First-principles data

splitting of a free WO$_2$Cl molecule into neutral WOCl and O fragments by CCSD(T)//ωB97X-D3(BJ) (remark: not checked against measurements; some of this molecule's thresholds have a large triples correction) => bond cleavage energy at 0 K 7.11 eV
B1-phase AlN with Mg occupying 4.17% and V occupying 2.08% of cation sites, zero stress, one Al$_{45}$Mg$_2$VN$_{48}$ special quasirandom structure (SQS) by DFT-r2SCAN (remark: the same calculation in HSE06 missed its lab check) => calculated electronic band gap (counting any defect levels) 0.79 eV
amorphous Si$_2$N$_2$O terminated with 1.7 NH$_2$, 3.4 OH and 3.4 NH groups per nm², etch step (*NH)2(*O)Si(OH) + HF(g) → (*NH)(*O)SiF(OH) + *NH2 (HF breaking the Si-N back bond), attack on the 1.73 Å bond of the Si with pre-reaction bonds to O (1.62, 1.66 Å) and N (1.70, 1.73 Å), in a cell of 1.18 nm² by r2SCAN+rVV10 (remark: one patch of a glass that a learned potential made; one site of one small amorphous model; the surface is metastable, as it has a lower form) => Hirshfeld atomic charge q(Si) of the reacting atom at the TS 0.53 e, Hirshfeld atomic charge q(F) of the reacting atom at the TS -0.35 e, Hirshfeld atomic charge q(H) of the reacting atom at the TS 0.10 e
charge-compensated La/Ga co-doped polar orthorhombic Hf$_{0.5}$Zr$_{0.5}$O$_2$ (Pca2_1) with La on 3.12% and Ga on 3.12% of cation sites and vacancies on 1.56% of O sites, 0 GPa, one Hf$_{15}$Zr$_{15}$LaGaO$_{63}$ quasirandom supercell, spatially uniform +P to −P switching, tetragonal pathway by r2SCAN+rVV10 (remark: the tetragonal structure is distorted) => transition-state cell volume normalized per cation site 33.91 Å³, calculated electronic band gap (at the transition state) 4.26 eV
B1-phase AlN with Ca occupying 12.5% and Ti occupying 12.5% of cation sites, zero stress, one Al$_{36}$Ca$_6$Ti$_6$N$_{48}$ special quasirandom structure (SQS) by DFT-PBEsol (remark: the same calculation in r2SCAN+rVV10 missed its lab check) => ΔE vs. wurtzite (B4) 158.4 meV per formula unit
bcc Mo(110) / 7.1 N atoms per nm² / bcc W(110) junction, listed bottom to top, strain ≤ 0.3%, close-packed rows parallel by RPBE (remark: the same calculation in r2SCAN missed its lab check; an idealized interface) => W$_{sep}$ at the weakest cut 3.39 J/m^2
gaseous CH3CH2CH2CH2CH2CH2CH2CH2 by ωB97M-V//ωB97X-D3(BJ) (remark: not checked against measurements) => adiabatic electron affinity (EA_a) 0.02 eV
bare Mo(110) surface, (dimethylamino)dimethyl(octyl)silane adsorbed, surface cell area 1.54 nm² by transition-state theory on r2SCAN+rVV10 (remark: crowded by its periodic images) => Arrhenius E$_a$ for molecular desorption at 250 °C 2.17 eV, log10 of the frequency factor for molecular desorption in s⁻¹ at 250 °C 21.0, log10 of the rate constant for non-dissociative desorption in s⁻¹ at 150 °C -5.0, log10 of the rate constant for non-dissociative desorption in s⁻¹ at 250 °C 0.0, log10 of the rate constant for non-dissociative desorption in s⁻¹ at 350 °C 3.4, log10 of the rate constant for non-dissociative desorption in s⁻¹ at 450 °C 5.8
(111) face of TiN with a full O adlayer, one-third H-capped, occupying the positions of the missing next N layer, C atom (in C4HF5, which has no bond to the surface; bonded to H and 2 C) of reacted hexafluorobutadiene (split into C4HF5 (with H from the slab, with no bond to the surface) and HF (with H from the slab, with no bond to the surface)), surface concentration Γ = 1.08 nm⁻² by RPBE ΔSCF on r2SCAN+rVV10 geometries (remark: not checked against measurements; an idealized termination; other products may be lower; a charge-transfer final state, so the main line may lie higher) => core-level C 1s binding-energy shift (relative to C bonded to 2 C and F in gaseous C4F6, after adding the adsorbate-free surface's work function) -5.61 eV
gas-phase DEA reaction TiClBr$_3$ + e⁻ → TiClBr$_2$⁻ + Br by r2SCAN-D4//ωB97X-D3(BJ) (remark: not checked against measurements) => E$_{th}$ (thermochemical, 0 K) 1.53 eV
Si0.5Ge0.5(100)-(2×1), with one F on each dimer atom, etch step F(g) → F (on the site's own Si), with the surface's Ge-Si (the named bond) parted (the first reaction of F• near the Si-Ge back bond of (*Ge)2SiF2; once the site has reacted with 1 F2), at a site where one Si atom starts bonded to F at 1.58, F at 1.59, Ge at 2.37, Ge at 2.37 Å, 1.22 nm² cell by r2SCAN+rVV10 (remark: not checked against measurements; a structure isn't fully relaxed; its electronic state is in doubt; one random arrangement of the alloy) => reaction energy with the separated reactants as the zero of energy -4.18 eV
La$_3$TlC [Pm$\bar{3}$m], at the r2SCAN equilibrium geometry by DFT-r2SCAN => v$_F$ (Fermi-surface average) 3.34 ×10⁵ m/s
F at the (10-12)[1-210] symmetric tilt grain boundary in hcp Ru, substituting for Ru, 5.84 solute atoms per nm² by PBEsol + Landauer transport (remark: the same calculation in r2SCAN missed its lab check on pure metals' clean boundaries; the solute changed the boundary's structure) => solute contribution to the specific grain boundary resistance 0.158 fΩ m², specific resistance (resistance × area) 0.701 fΩ m², R̄ 54.8 %, Landauer G/A 0.7825 ×10¹⁵ S/m²
tetragonal (P42/nmc) HfO2 with La on 3.12% of the cation sites, Gd on 3.12% of the cation sites and compensating vacancies on 1.56% of the O sites, stress-free, one quasi-random Hf30LaGdO63 cell by r2SCAN+rVV10 (remark: this method missed its lab check; the tetragonal cell is distorted, and is tetragonal only on average) => average low-frequency dielectric constant at constant strain 29.1, lowest principal static κ at fixed strain 21.5, middle eigenvalue of the static dielectric tensor at fixed strain 31.9, largest principal static relative permittivity ε^S 34.0
Be-Ti co-doped wurtzite AlN with 8.33% Be and 8.33% Ti on the cation sites, zero stress, one Al$_{40}$Be$_4$Ti$_4$N$_{48}$ special quasirandom structure (SQS) by DFT-PBEsol (remark: not checked against measurements) => unit-cell dimension a 3.115 Å, unit-cell parameter c 4.933 Å
Al adatom on Al$_3$V(101) (D022 structure, Al-terminated), bulk-truncated surface, most stable termination by DFT-r2SCAN (remark: this method missed its lab check on pure metals' adatoms; uses lower magnetic states in which it wasn't relaxed; this ideal face wouldn't be stable in equilibrium) => migration barrier along [010] 0.82 eV, activation energy for migration across [010] 1.34 eV
gaseous tris(dimethylamido)(methyl)tin (SnMe(NMe2)3), C atom (bonded to 3 H and N; one of 6 alike), single molecule in vacuum by r2SCAN ΔSCF on r2SCAN+rVV10 geometries => C 1s photoelectron peak position on a vacuum-referenced binding-energy scale calibrated with one experimental line 290.85 eV, C 1s core-level shift with respect to C bound to 4 H atoms in gaseous CH$_4$ 0.01 eV, initial-state contribution to the C 1s core-level shift relative to C bonded to 4 H in gas-phase CH$_4$ 0.87 eV, screening contribution to the C 1s binding energy shift with respect to C bound to 4 H atoms in gaseous CH$_4$ -0.86 eV
Ir(111), with a quarter layer of O in fcc hollows (2×2), C atom (in C2F3O2; bonded to 2 O and C) of reacted CF3COOH (split into C2F3O2 (on Ir) and H (on O)), coverage 0.98 per nm² by PBEsol ΔSCF on r2SCAN+rVV10 geometries (remark: not checked against measurements; other products may be lower) => binding-energy shift ΔE$_B$ of the C 1s level from that of C bound to 2 O and one C in gaseous CF$_3$COOH after addition of the adsorbate-free surface's work function φ -3.20 eV
cubic Y$_2$O$_3$ [Ia$\bar{3}$], N$_{O}$ defect, charge +3, spin 1, about C1 symmetry, nucleus: Y with 5 O at 2.12 to 2.28 Å and 1 N at 2.68 Å, 2.68 Å from the atom with the most spin by DFT-HSE06 (remark: this charge is never the stable one; the isotropic part lacks core polarization) => isotropic HFCC of ⁸⁹Y -1.86 MHz, anisotropic ⁸⁹Y hyperfine parameter b (A∥ = a + 2b) -1.10 MHz
As substituting for Si at the Σ9 (221)[1-10] symmetric tilt grain boundary in fluorite CoSi2, one segregated atom for every 1.27 nm² of boundary by DFT-PBEsol (remark: not checked against measurements) => Δ(2γ_int) per solute atom in the Rice-Wang model, solute at its most stable site on either fracture surface (negative = embrittling) -1.06 eV
cubic diamond (C), (H$_{i}$–N$_{C}$) defect complex, charge +1, spin 1/2, about C3v symmetry, nucleus: C with 4 C at 1.51 to 1.55 Å, 4.3 Å from the atom with the most spin, mean of 3 alike by r2SCAN on HSE06 geometries => Voronoi spin population of the atom 0.005 electrons
third transition state in the aqueous cleavage of the Si-N bond of Si(NH2)2F-NHSiH3 (a cluster model of silicon nitride) by H2O2 (keeping its O-O bond), 3 further explicit waters, etchant at 1 mol/L, associative path; at this point: 2 H transfers by B3LYP-D4/C-PCM => Si–N distance to the leaving group 1.719 Å, magnitude of the imaginary wavenumber 555 1/cm
β-Si$_3$N$_4$(0001) with 6.0 × 10¹⁴ NH$_2$/cm² and 6.0 × 10¹⁴ NH/cm², etch step (*N)2SnF2 + HF(g) → (*N)SnF3···*NH (HF adding across the Sn-N back bond; once the site has reacted with 1 HF; Sn in place of the reacting Si atom; the site also has a dative bond to *NH2), cell area 1.50 nm² by r2SCAN+rVV10 => vacuum-referenced highest occupied eigenvalue of the slab prior to the step -4.71 eV, position of the slab's lowest empty level prior to reaction, with the vacuum level set to zero -1.01 eV, Δμ$_z$ per cell (TS − initial surface, z pointing out of the surface) -0.28 e Å
Si(SiH$_3$)$_3$–Cl + NH$_3$ reaction in water (Si–Cl cleavage, cluster model of Si following a halogen etch), 3 additional explicit water molecules, 1 M etchant, associative mechanism by ωB97M-V/SMD//B3LYP-D4 (remark: this method missed its lab check; no saddle was found, so a constrained structure stands in for it) => TS2 electronic energy (Si-Cl bond breaks, vs. free reactants) -19.7 kJ/mol